Simulation summary

monoclinic TaVGa2 in Pm, #6 by r²SCAN (remark: doubtful: the cell and its end members may not have kept one structure) => energy relative to the composition-weighted average of TaGa and VGa in their Cmcm forms 85.14 meV/atom